First-principles data

At the r²SCAN level, Rh4O3 in P-4m2, tetragonal (remark: the magnetic order is undecided) shows a magnetic moment per atom of 0.02 μ_B/atom.
At the r²SCAN+rVV10 level, Mn3HTe2Br in P222_1, orthorhombic shows a magnetic moment per atom of 0.00 μ_B/atom.
According to GGA-PBEsol, Zr2FeN in P63/mmc has a magnetic moment per atom of 0.21 μ_B/atom.
At the r²SCAN level, Cs2Mg3H8 in C2/m shows a magnetic moment per atom of 0.00 μ_B/atom.